Simulation summary

compound & symmetry & theory & mean bond length at the Cu site for 4-fold coordination [angstrom] & mean bond length at the Ag site for 4-fold coordination [angstrom] \\
\hline
Li10CuAgO8 & C2/m & HSE & 1.858 & 1.978 \\